{"compound": "amorphous HfO2 with 6.7 OH per nm²", "system": "reaction Hf(NMe2)4 → HfC8H24N4(H)* (in which the surface's O-H bond parts, with what it took from the surface in brackets; Hf(NMe2)4 = tetrakis(dimethylamido)hafnium) at a full inhibitor layer of 1-hexyne (bound by BuCCH + OH* → C6H9* + H2O; 5.0 per nm²), less one molecule per cell,, 1.19 nm² cell, gas at 10 Pa", "method": "transition-state theory on ωB97M-V//r²SCAN+rVV10", "remark": "not checked against measurements; from a constrained structure, not a true saddle; one patch of a glass that a learned potential made; the top may be a constrained point on the way into the layer; with estimated vibrations", "Arrhenius activation energy Ea with the adsorbed state as initial state, T = 250 °C [eV]": 0.21, "log10 of the surface reaction rate constant relative to the adsorbed state, k in s⁻¹, T = 250 °C": 5.5, "log10 of the rate constant of the reverse reaction in s⁻¹ at 250 °C": 8.7, "log10(forward TOF / s⁻¹) at 250 °C, without the back reaction": -0.9}
{"compound": "bare (100) face of copper", "system": "reaction [C4H9S]* + HfCl4 → Cl* + [C4H9S]HfCl3 at a full inhibitor layer of butanethiol (bound by BuSH → C4H9S* + ½ H2; 5.9 per nm²), less one molecule per cell,, 1.01 nm² slab cell, gas phase at 10 Pa", "method": "transition-state theory on r²SCAN+rVV10", "remark": "not checked against measurements; from a constrained structure, not a true saddle; the reference layer relaxed to a lower form; the top may be a constrained point on the way into the layer; with estimated vibrations", "Arrhenius activation energy Ea with the adsorbed state as initial state, T = 250 °C [eV]": 0.69, "log10 of the attempt frequency for reaction from the adsorbed state in s⁻¹ at 250 °C": 13.3, "log10 of the surface reaction rate constant relative to the adsorbed state, k in s⁻¹, T = 250 °C": 6.6, "log10 of the rate constant of the reverse reaction in s⁻¹ at 250 °C": 8.4, "log10 of the reaction probability at 250 °C": -6.7}
{"compound": "TiN(100) (clean surface)", "system": "WCl5 adsorbed on a full inhibitor layer of bis(dimethylamino)dimethylsilane (bound by SiMe2(NMe2)2 → SiC4H12N* + C2H6N*; 1.1 per nm²), slab cell with a surface area of 1.78 nm²", "method": "rev-vdW-DF2//r²SCAN+rVV10", "remark": "not checked against measurements; its electronic state is in doubt", "adsorption energy for molecular (undissociated) adsorption, negative if favorable [eV]": -2.61}
{"compound": "TiC(100) (clean surface)", "system": "reaction [C4H9S]* + Ru(EtCp)2 → EtCp* + [C4H9S]Ru(EtCp) (Ru(EtCp)2 = bis(ethylcyclopentadienyl)ruthenium) at a full inhibitor layer of butanethiol (bound by BuSH → C4H9S* + H*; 2.5 per nm²), less one molecule per cell,, 1.21 nm² slab cell, gas phase at 10 Pa", "method": "transition-state theory on rev-vdW-DF2//r²SCAN+rVV10", "remark": "not checked against measurements; no saddle was found; the products lie above the transition state; with estimated vibrations", "log10 of the reaction probability at 250 °C": -19.8}
{"compound": "hydroxyl-covered hexagonal La2O3(0001) (OH coverage 10.0 nm⁻²)", "system": "reaction MoCl5 → MoCl4* + Cl* at a full inhibitor layer of aniline (bound by aniline + OH* → C6H6N* + H2O; 3.3 per nm²), less one molecule per cell,, slab cell with a surface area of 1.20 nm²", "method": "r²SCAN+rVV10", "remark": "not checked against measurements; a surface atom is drawn up, over an unknown barrier; from a constrained structure, not a true saddle; other bonds change too; the slab has a lower form; the surface has many forms, and lower ones may exist", "apparent barrier (transition state vs. separated reactants) [eV]": -2.89, "ΔETS, inhibited minus uninhibited surface, each at its best site [eV]": 1.30}
{"compound": "AlN(0001) surface (3/4 ML NH2 + 1/4 ML NH3 atop Al) bearing N-MoOF3* formed from N-H* and MoOF4 with release of HF", "system": "reaction MoOF3* + H2 → MoHF3(OH)*, slab cell with a surface area of 1.00 nm²", "method": "rev-vdW-DF2//r²SCAN+rVV10", "remark": "not checked against measurements; the adsorbed and transition states count from slightly different forms of the surface; the polar slab has an unscreened field; the precursor's own reaction is doubtful; the reference surface relaxed to a lower form", "transition-state energy relative to the adsorbed state [eV]": 1.79}
{"compound": "amorphous MoO3, OH coverage 4.1 nm⁻² (native MoOx model)", "system": "MoCl5 adsorbed on a full inhibitor layer of (dimethylamino)trimethylsilane (bound by SiMe3(NMe2) + H* → SiC3H9* + C2H7N; 2.7 per nm²), less one molecule per cell,, slab cell with a surface area of 1.46 nm²", "method": "optB88-vdW//r²SCAN+rVV10", "remark": "not checked against measurements; one patch of a glass that a learned potential made", "adsorption energy for molecular (undissociated) adsorption, negative if favorable [eV]": -1.36}
{"compound": "bare Co(0001)", "system": "reaction [C3H9O3Si]* + HfCl4 → Cl* + [C3H9O3Si]HfCl3* at a full inhibitor layer of trimethoxy(propyl)silane (bound by Si(nPr)(OMe)3 → SiC6H15O3* + ½ H2; 1.4 per nm²), less one molecule per cell,, 1.47 nm² cell, gas at 10 Pa", "method": "transition-state theory on optB88-vdW//r²SCAN+rVV10", "remark": "not checked against measurements; a higher saddle may lie on the way; from a constrained structure, not a true saddle; with estimated vibrations", "Arrhenius activation energy Ea with the adsorbed state as initial state, T = 250 °C [eV]": 0.04, "log10 of the surface reaction rate constant relative to the adsorbed state, k in s⁻¹, T = 250 °C": 12.7, "log10 of the rate constant of the reverse reaction in s⁻¹ at 250 °C": 8.4, "log10 of the reaction probability at 250 °C": 0.0}
{"compound": "buckled-dimer p(2×2) phase of the clean (100) face of germanium", "system": "reaction Si3H8 → Si2H5* + SiH3*, slab cell with a surface area of 1.28 nm²", "method": "optB88-vdW//r²SCAN+rVV10", "remark": "r2SCAN+rVV10 missed its lab check on barriers; a lower path may exist", "transition-state energy relative to the adsorbed state [eV]": 0.95, "apparent barrier (transition state vs. separated reactants) [eV]": 0.27}
{"compound": "methylated amorphous SiO2 (a model of SiOCH), with 2.8 Si-CH3 and 1.4 OH per nm²", "system": "bis(1-dimethylamino-2-propoxo)nickel adsorbed on a full inhibitor layer of (dimethylamino)trimethylsilane (bound by SiMe3(NMe2) + H* → SiC3H9* + C2H7N; 0.7 per nm²), 1.45 nm² cell", "method": "ωB97M-V//r²SCAN+rVV10", "remark": "not checked against measurements; one patch of a glass that a learned potential made; the slab may have a lower form", "adsorption energy for molecular (undissociated) adsorption, negative if favorable [eV]": -1.01}
{"compound": "β-Si3N4(0001) with 6.0 Si-H and 6.0 NH per nm²", "system": "reaction Si-H* + HfCp(NMe2)3 → Si-NMe2* + HfH(C5H5)(NMe2)2 (HfCp(NMe2)3 = (cyclopentadienyl)tris(dimethylamido)hafnium), 1.50 nm² cell", "method": "HSE06-D3(BJ)//r²SCAN+rVV10", "remark": "r2SCAN+rVV10 missed its lab check on barriers", "transition-state energy relative to the adsorbed state [eV]": 1.63, "apparent barrier (transition state vs. separated reactants) [eV]": 0.72}
{"compound": "amorphous Al2O3 with 7.2 OH per nm², carrying the product of O-H* + Mo(PhEt)2 → O-Mo(PhEt)(PhEt·H)*", "system": "reaction Mo(PhEt)(PhEt·H)* + H2 → Mo(PhEt·H)(H2)* + PhEt, 2.22 nm² cell, gas at 10 Pa", "method": "transition-state theory on optB88-vdW//r²SCAN+rVV10", "remark": "not checked against measurements; a lower path may exist; one patch of a glass that a learned potential made; the slab has a lower form; with estimated vibrations", "log10 of the surface reaction rate constant relative to the adsorbed state, k in s⁻¹, T = 250 °C": -0.1}
{"compound": "bare W(110)", "system": "reaction TaCl5 → TaCl4* + Cl* at a full inhibitor layer of aniline (bound by aniline → C6H6N* + ½ H2; 2.7 per nm²), less one molecule per cell,, 1.48 nm² cell", "method": "r²SCAN+rVV10", "TS bond length of the reacting Ta–Cl pair [Å]": 2.72, "TS bond length of the reacting Ta–W pair [Å]": 3.17, "TS bond length of the reacting Cl–W pair [Å]": 2.43}
{"compound": "bare C54-TiSi2(001) versus amorphous SiO2 with 4.1 OH per nm²", "system": "initial uptake of (benzene)(1,3-cyclohexadiene)ruthenium with no inhibitor, precursor at 10 Pa", "method": "transition-state theory on optB88-vdW//r²SCAN+rVV10 (no better than guessing on published processes)", "remark": "r2SCAN+rVV10 missed its lab check on sticking probabilities; first steps on ideal surfaces, not a film's selectivity; one patch of a glass that a learned potential made; the limits are for a further step that takes 1 s or no time; the slab has a lower form; this approach missed its lab check on selectivity; uptake on SiO2 may be too low; uptake on TiSi2(001) may be too high", "lower limit of log10(uptake rate on TiSi2(001) / uptake rate on SiO2) at 150 °C": 0.0, "lower limit of log10(uptake rate on TiSi2(001) / uptake rate on SiO2) at 250 °C": 0.6, "lower limit of log10(uptake rate on TiSi2(001) / uptake rate on SiO2) at 350 °C": 1.3, "upper limit of the common logarithm of the ratio of the uptake rate on the (001) surface of TiSi2 to that on SiO2 at 150 °C": 1.1, "upper limit of the common logarithm of the ratio of the uptake rate on the (001) surface of TiSi2 to that on SiO2 at 250 °C": 4.5, "upper limit of the common logarithm of the ratio of the uptake rate on the (001) surface of TiSi2 to that on SiO2 at 350 °C": 6.9}
{"compound": "Cu2O(100) with 5.6 bridging OH per nm² (a model of copper's native oxide), carrying the product of O-H* + Mo(NMe2)4 → O-Mo(NMe2)3* + HNMe2", "system": "H2 adsorbed, slab cell with a surface area of 1.43 nm²", "method": "optB88-vdW//r²SCAN+rVV10", "remark": "not checked against measurements", "adsorption energy for molecular (undissociated) adsorption, negative if favorable [eV]": -0.04}
{"compound": "bare C54 TiSi2(001) surface", "system": "reaction C4H7O* + H2O → butanal + OH* at a full inhibitor layer of butanal (bound by butanal → C4H7O* + H*; 3.8 per nm²), 1.57 nm² slab cell, gas phase at 10 Pa", "method": "transition-state theory on rev-vdW-DF2//r²SCAN+rVV10", "remark": "r2SCAN+rVV10 missed its lab check on layers' densities and losses; the saddle covers only part of the step; the slab has a lower form", "Arrhenius activation energy Ea with the adsorbed state as initial state, T = 250 °C [eV]": 0.04, "log10 of the surface reaction rate constant relative to the adsorbed state, k in s⁻¹, T = 250 °C": 10.6, "log10 of the rate constant of the reverse reaction in s⁻¹ at 250 °C": 6.3, "log10 of the reaction probability at 250 °C": -0.7}